Relaxed structures from a DFT study of Al on Hf's site near the interface of amorphous HfO2 on amorphous Al2O3

They can include metastable forms and reference structures, such as a clean host or a free molecule. Learned potentials proposed many of the starting structures, and made any amorphous part.

A periodic cell (Al105Hf79O316, charge -1), relaxed in HSE06:
500
Lattice="11 11 0 -11 11 0 0 0 23.3476" pbc="T T T"
Al 3.346 7.261 0.028
Al -3.295 16.684 0.033
Al 1.374 2.206 0.13
O 0.74 15.601 0.123
Hf -0.068 17.632 0.183
Hf 0.071 6.481 0.333
Hf 1.215 9.555 0.289
O -1.366 3.036 0.386
Hf 4.723 13.31 0.418
O 2.422 11.247 0.489
Hf -6.249 13.308 0.471
O 3.785 16.543 0.546
O 3.806 5.582 0.552
O -4.033 7.261 0.6
Hf -9.716 9.831 0.575
O -8.842 11.643 0.556
O -1.273 14.004 0.554
O 6.927 7.191 0.652
Hf 8.195 12.816 0.74
Hf -2.803 12.803 0.808
Hf -6.441 10.058 1.041
Hf 4.475 10.072 1.018
Hf -2.987 8.894 1.131
Hf 7.928 8.908 1.099
O 1.705 7.676 1.183
O -1.257 19.03 1.188
O -1.163 7.961 1.266
O 1.354 18.849 1.34
O -6.64 7.88 1.392
O 4.378 7.931 1.383
O 8.504 10.931 1.433
O -3.505 5.027 1.542
O -2.456 10.926 1.459
O -3.568 15.974 1.649
O 1.039 13.009 1.688
O 0.949 2.36 1.88
Hf -5.597 5.846 1.888
Hf 5.375 5.888 1.881
O 6.228 9.841 1.906
O 5.095 14.78 1.943
O -0.698 5.41 2.007
O -4.725 9.788 1.952
O -6.604 12.074 1.996
O 4.418 12.153 1.984
O -5.936 14.753 1.968
O -0.857 16.604 2.056
O 0.681 9.936 2.216
Hf 0.073 14.821 2.17
O -8.012 9.977 2.297
O 0.45 21.149 2.382
Al 0.138 3.877 2.511
O 3.269 9.989 2.626
O -3.946 12.752 2.585
O 7.096 12.785 2.598
Hf 2.384 11.84 2.763
Hf -8.7 11.975 2.766
Hf -0.331 19.359 3.026
Hf 2.88 8.022 3.087
Hf -0.378 8.461 3.139
O 1.649 15.46 3.079
Hf 2.867 18.996 3.053
O 1.573 4.544 3.202
Hf -2.456 5.236 3.232
O -2.557 9.073 3.213
O 8.419 9.063 3.173
O 3.905 6.316 3.339
O 3.905 17.301 3.342
Hf -3.584 10.922 3.441
Hf 7.422 10.918 3.369
Hf -2.542 16.288 3.356
O -4.349 6.468 3.497
O -4.387 17.498 3.536
O -1.33 3.495 3.571
O -1.428 14.491 3.561
O 1.134 7.342 3.74
Hf -5.625 13.7 3.699
Hf 5.38 13.671 3.666
O 1.202 18.268 3.844
O -7.464 12.907 4.129
O 3.551 12.878 4.137
O -1.568 6.949 4.152
O -1.562 18.004 4.167
O -3.806 3.989 4.298
O -3.877 14.958 4.355
O -1.967 11.607 4.471
O 9.008 11.587 4.484
O -9.672 11.913 4.496
O 1.325 11.877 4.458
Hf 2.656 5.154 4.636
O -6.416 15.282 4.631
O 4.589 15.261 4.619
Hf 2.659 16.151 4.63
O -7.617 8.815 4.737
Hf -3.488 7.912 4.755
Hf 7.516 7.966 4.751
O 6.431 9.796 4.798
O 3.299 8.575 4.941
O -4.522 9.789 4.862
O -0.228 20.145 4.949
Hf -2.508 2.543 5.037
O -0.256 9.213 4.999
O -4.472 12.547 5.129
Hf -2.547 13.536 5.077
O 6.505 12.611 5.158
Hf 10.804 11.077 5.447
Hf -0.178 11.141 5.502
O 1.982 3.522 5.644
O 1.953 14.512 5.59
Hf -5.238 5.573 5.677
Hf -5.24 16.602 5.675
O -3.204 17.045 5.738
O -3.235 6.087 5.832
O -5.23 7.598 5.838
O 5.827 7.621 5.918
Hf -6.292 9.319 6.041
Hf 4.696 9.304 6.045
Hf -0.388 18.202 6.016
O -0.897 5.096 6.134
O 1.379 6.069 6.061
Hf -0.424 7.184 6.06
O -6.763 11.305 6.096
O 4.233 11.29 6.094
Hf -8.338 12.636 6.124
Hf 2.687 12.646 6.124
O -0.901 16.074 6.093
O 1.376 17.026 6.084
O -0.66 2.08 6.187
O -0.667 13.103 6.204
O -2.367 8.57 6.256
O -2.375 19.589 6.259
O 3.875 5.897 6.526
O 3.844 16.921 6.455
O -9.548 11.01 6.821
O 1.453 11.037 6.844
O -2.835 3.187 6.907
O -2.857 14.184 6.932
Hf 0.675 4.143 7.032
O -6.592 13.833 7.007
O 4.38 13.825 7.02
Hf 0.667 15.133 7.02
Hf -5.299 12.261 7.203
Hf 5.713 12.263 7.179
O 0.953 8.226 7.305
O 0.983 19.217 7.294
O -1.067 10.638 7.414
O 9.941 10.626 7.382
O -4.701 4.992 7.545
Hf -2.528 5.117 7.493
O -3.228 11.83 7.496
O 7.778 11.835 7.514
O -4.663 16.029 7.54
Hf -2.511 16.133 7.47
Hf -3.041 9.839 7.561
Hf 7.955 9.847 7.572
Hf 2.585 6.97 7.675
O -5.085 10.139 7.717
O 5.915 10.151 7.712
Hf 2.579 17.943 7.7
O -7.273 8.702 7.816
O 1.64 13.435 7.846
O -1.312 17.908 7.837
O 1.625 2.414 7.856
O -1.326 6.905 7.868
O 3.73 8.715 7.85
Hf -1.52 1.805 8.072
Hf -1.541 12.808 8.096
Hf 0.675 20.943 8.348
O -0.884 3.813 8.435
O 1.541 5.344 8.417
Hf 0.673 9.94 8.367
O -0.895 14.816 8.425
O 1.532 16.322 8.429
Hf -6.071 15.053 8.624
O -7.092 11.807 8.696
O 3.883 11.803 8.691
Hf 4.916 15.024 8.653
O 6.032 13.347 8.944
O -4.958 13.367 8.939
O 4.159 5.9 9.332
O 4.14 16.891 9.309
O 0.016 0.799 9.375
O -2.602 9.226 9.354
O 8.415 9.231 9.357
Hf -6.697 9.931 9.419
Hf 4.301 9.944 9.431
O 0.02 11.816 9.38
O -2.596 5.485 9.54
O -2.582 16.495 9.525
Hf -8.766 12.658 9.632
Hf 2.228 12.657 9.628
O 3.229 3.508 9.677
O -8.851 10.344 9.737
O 3.213 14.506 9.716
O 2.14 10.34 9.754
Hf -1.536 18.331 9.838
Hf -1.544 7.33 9.859
O 2.273 7.312 9.943
O 0.02 8.682 9.918
O 2.273 18.305 9.938
O 0.032 19.676 9.905
O -2.081 2.184 9.994
O -5.206 8.456 10.015
O 5.803 8.463 10.027
O -2.094 13.184 10.001
Hf 2.241 5.222 10.293
Hf 2.209 16.215 10.311
O 5.867 10.942 10.45
Hf -1.392 4.062 10.527
O -5.146 10.94 10.45
Hf -1.395 15.063 10.521
O 0.827 3.804 10.583
O 0.805 14.779 10.567
O -5.372 14.983 10.79
O 5.635 14.979 10.795
Hf -6.465 7.145 10.872
Hf 4.543 7.156 10.886
Hf -5.421 12.894 10.87
Hf 5.593 12.884 10.888
O -0.473 6.047 11.025
O -0.455 17.044 11.003
Hf -3.74 9.593 11.058
Hf 7.273 9.596 11.059
O -7.355 8.964 11.237
O 3.65 8.973 11.248
Hf -0.801 0.863 11.296
Hf -0.795 11.852 11.304
O -7.296 12.506 11.275
O 3.715 12.482 11.273
Hf 1.539 8.891 11.36
Hf 1.531 19.897 11.352
O -2.614 7.864 11.489
O -2.602 18.861 11.478
O 1.283 1.454 11.601
O 1.287 12.444 11.603
O -2.74 11.263 11.752
O 8.253 11.28 11.759
O -2.746 4.432 12.046
O 3.22 5.948 12.02
O -4.852 6.494 12.016
O 6.155 6.493 12.018
O -2.754 15.423 12.033
Al -4.48 15.753 12.045
O 3.226 16.95 12.017
O -0.821 2.719 12.121
Al -4.472 4.755 12.052
O -0.01 10.109 12.105
O -0.825 13.708 12.126
O -0.015 21.117 12.097
Al 0.88 3.186 12.247
Al 0.878 14.171 12.235
Al 2.736 12.202 12.75
O -4.542 13.043 12.687
O 6.457 13.065 12.709
Al -0.252 6.268 12.778
O 1.117 7.441 12.835
Al -8.272 12.208 12.751
Al -0.247 17.267 12.761
O 1.118 18.446 12.819
Al -3.508 7.32 12.967
O -4.153 9.081 12.99
O 6.863 9.082 12.989
Al -3.496 18.318 12.958
O 0.642 4.775 13.133
O 0.661 15.777 13.093
O 2.127 10.444 13.22
O -8.885 10.457 13.228
Al -2.892 12.3 13.315
Al 8.109 12.318 13.324
O 2.231 2.902 13.391
O 2.239 13.903 13.37
O -1.928 17.312 13.544
O -1.931 6.329 13.569
Al 2.728 6.592 13.638
Al 2.738 17.603 13.63
O -6.769 11.632 13.663
O 4.23 11.645 13.688
O -1.181 11.716 13.666
O 9.82 11.734 13.669
O -4.418 4.604 13.843
O -4.432 15.567 13.831
Al 0.333 10.652 13.872
Al -2.64 15.516 13.945
Al 0.323 21.661 13.87
Al -2.632 4.536 13.967
O -7.479 8.195 14.003
O 3.527 8.179 13.997
Al -5.378 12.518 14.186
Al 5.62 12.538 14.214
O -2.379 2.8 14.287
Al -7.438 10.014 14.273
Al 3.568 10.002 14.274
O -2.39 13.78 14.279
O 4.361 5.85 14.481
O -3.986 11.443 14.515
O 7.015 11.455 14.52
O 4.367 16.875 14.482
Al 1.505 4.079 14.705
O -4.254 7.307 14.736
O 6.743 7.289 14.716
Al -4.174 9.677 14.663
Al 6.819 9.69 14.656
Al 1.511 15.074 14.675
O 0.845 1.186 14.902
Al -0.796 2.105 14.912
O 0.854 12.182 14.878
Al -0.796 13.093 14.892
Al -6.118 7.537 15.021
Al 4.883 7.516 15.013
O 1.94 5.828 15.097
Al -5.629 15.585 15.105
Al 5.389 15.626 15.119
O 1.939 16.825 15.066
O -0.189 9.62 15.215
O -0.202 20.619 15.2
O -5.835 9.494 15.285
O 5.164 9.48 15.279
O -0.189 14.789 15.306
O -0.186 3.797 15.363
O -5.794 13.778 15.368
O 5.227 13.827 15.373
O -2.777 9.154 15.618
O 8.206 9.158 15.616
O -2.593 5.198 15.798
O -7.955 10.794 15.793
O 3.027 10.773 15.787
O -2.603 16.171 15.766
Al -2.798 7.275 15.882
Al -2.822 18.281 15.872
O 2.379 3.182 16.014
Al 2.171 12.326 16.041
O 2.38 14.177 15.986
Al -8.832 12.331 16.054
O -1.026 7.061 16.215
O -1.051 18.057 16.178
Al -1.681 10.39 16.349
Al 9.299 10.401 16.342
O -1.367 12.184 16.305
O 9.608 12.196 16.309
Al -0.799 16.147 16.402
Al -0.768 5.17 16.454
Al 0.043 8.44 16.509
Al 0.021 19.435 16.493
O 4.289 7.333 16.676
O -6.682 7.357 16.683
Al 2.257 6.246 16.832
Al 2.213 17.234 16.804
O -5.167 15.838 16.852
O 5.835 15.894 16.877
Al -6.684 10.289 17.013
Al 4.312 10.319 17.01
Al -5.524 13.385 17.142
Al 5.485 13.424 17.146
O 1.605 7.913 17.169
O 5.258 11.752 17.24
O 1.589 18.901 17.159
Al -3.385 4.674 17.342
O -5.734 11.715 17.329
O -3.776 13.792 17.332
Al -3.379 15.581 17.285
O 0.673 16.474 17.318
O 0.707 5.491 17.386
O 7.232 13.856 17.373
O -3.692 18.147 17.448
O -3.637 7.154 17.487
O -0.645 9.691 17.641
O -2.994 10.949 17.599
O 7.984 10.96 17.591
Al -2.494 12.625 17.55
Al 8.482 12.639 17.557
O -0.663 20.695 17.618
O 2.446 12.543 17.749
Al 2.508 3.376 17.809
Al -5.378 7.623 17.807
Al 5.583 7.628 17.808
O -8.557 12.535 17.763
Al 2.519 14.378 17.777
O -1.445 4.385 17.943
O 3.177 5.163 17.909
O -1.454 15.275 17.873
O 3.154 16.179 17.875
O -5.488 9.338 18.027
O 5.505 9.352 18.025
O -8.072 10.054 18.221
O 2.93 10.09 18.221
Al 4.9 4.962 18.43
O -6.61 14.153 18.402
O 4.375 14.177 18.384
Al 4.857 15.99 18.433
Al 2.076 8.68 18.692
Al 6.885 10.213 18.702
Al -4.146 10.254 18.694
Al 2.073 19.644 18.701
O 1.137 14.548 18.926
O 1.142 3.532 18.992
Al 0.101 16.036 18.991
O -3.414 16.059 19.009
O -1.862 2.032 19.116
Al 0.143 5.046 19.073
O -3.401 5.133 19.087
O -1.879 13.006 19.127
O -5.707 6.591 19.164
O 5.302 6.565 19.154
Al -3.026 17.887 19.195
Al -0.326 21.356 19.241
Al -2.989 6.976 19.281
Al -0.325 10.376 19.254
Al -8.326 11.508 19.261
Al 2.646 11.539 19.266
O -1.281 17.695 19.262
O 7.657 8.793 19.462
O -3.372 8.861 19.503
Al -2.204 3.82 19.572
O -1.279 6.907 19.555
O -10.15 11.599 19.597
O 0.819 11.654 19.577
Al -2.198 14.797 19.557
O 0.66 8.994 19.718
O 0.597 19.918 19.654
O 3.052 7.949 19.924
O 1.11 17.224 19.929
O 1.098 6.267 20.008
O 6.675 11.437 20.043
O 3.009 18.972 20.006
O -4.309 11.443 20.076
Al 1.003 2.275 20.242
Al 0.946 13.344 20.203
O -5.624 15.416 20.242
O 9.362 10.717 20.324
O -8.242 13.014 20.28
O 2.707 13.05 20.284
O 5.292 15.456 20.251
Al -0.121 18.441 20.303
O -1.583 10.742 20.406
Al -7.021 14.234 20.396
Al 3.914 14.272 20.442
O -0.785 4.239 20.547
Al -0.011 7.567 20.535
O -7.216 10.685 20.535
O 3.739 10.696 20.544
Al -2.741 12.255 20.53
Al 8.251 12.254 20.499
O -0.752 15.19 20.528
Al 2.7 6.367 20.766
O -3.168 14.015 20.844
O 7.787 14.003 20.801
Al 2.621 17.382 20.827
Al -5.286 6.104 20.949
O -3.736 17.913 20.938
Al 5.7 6.069 20.973
O -3.746 6.996 21.007
O 3.034 4.609 21.1
Al 3.967 8.928 21.113
Al 7.194 8.644 21.154
Al -3.764 8.733 21.214
Al -7.033 8.964 21.162
Al 5.276 11.313 21.229
O 2.95 15.626 21.19
Al -5.712 11.332 21.254
O 5.649 9.395 21.406
O -5.941 13.26 21.449
O 5.025 13.277 21.432
O -5.334 9.42 21.514
Al -4.605 14.483 21.635
Al 6.374 14.491 21.617
O -6.639 7.042 21.713
O 4.352 7.026 21.695
O 0.486 2.42 21.934
O 0.489 13.451 21.931
O -0.411 18.704 21.96
Al 9.408 10.475 22.069
Al -1.485 10.595 22.156
O 0.054 8.117 22.252
O 8.457 11.944 22.258
O -2.543 11.99 22.305
Al -0.644 3.915 22.352
O -4.605 5.1 22.354
O 2.003 6.464 22.428
O 8.203 9.25 22.444
Al -0.652 14.88 22.38
O -4.652 16.076 22.406
O -2.647 9.286 22.48
O 1.967 17.552 22.516
O -1.562 5.596 22.736
O -0.055 21.434 22.744
O 3.156 9.033 22.772
O -1.667 16.395 22.791
Al 2.583 4.74 22.871
O -7.819 9.091 22.858
O 0.049 10.959 22.864
O -5.827 11.396 23.039
O 5.193 11.393 23.013
Al 2.503 15.665 22.965
O 2.963 3.043 23.287
O 0.823 4.52 23.32
Al -3.248 5.778 23.279
Al 1.384 12.65 23.297
O -4.34 13.724 23.3
O 6.633 13.734 23.268
O 2.855 13.899 23.261
Al 3.456 18.242 23.305
